Simulation summary

## reaction Mo((CH3)3CN)2(N(CH3)2)2* → Mo((CH3)3CN)2(N(CH3)2)* + N(CH3)2* on Mo(110) precovered with 9.1 NH per nm², in-plane cell area 1.75 nm²
RPBE//rev-vdW-DF2 results
remark: it may split as it lands; the layer rearranges into a higher form than its reference, and a lower one may exist; the reactant is unbound in this method, so this means little
activation barrier from the adsorbed reactant: 3.88 eV

## the reaction cyclo[CH2CHCHCHCHCH]* → C6H6* + H* on Rh(111) precovered with 7.9 CO per nm², 1.01 nm² cell
r²SCAN+rVV10//rev-vdW-DF2 results
remark: the same calculation in rev-vdW-DF2 missed its lab check on clean surfaces' barriers; the slab's lower magnetic state isn't used
activation barrier from the adsorbed reactant: 0.32 eV
reverse activation barrier from the separately adsorbed products: 1.05 eV
energy of the transition state less that on the clean surface, both relative to the gas: 0.65 eV

## loss of hydrogen to the surface, cyclo[C(CH2CH3)CH2CH2CH2CH2]* → cyclo[C(CH2CH3)CH2CH2CH2CH]* + H*, on Ni-terminated δ-Ni2Si(100) (axes b < a < c)
RPBE//rev-vdW-DF2 results
activation barrier from the adsorbed reactant: 0.05 eV

## SiCl2F* → SiCl2* + F* on the Si-terminated CoSi2(111) surface
RPBE//rev-vdW-DF2 results
activation barrier from the adsorbed reactant: 0.58 eV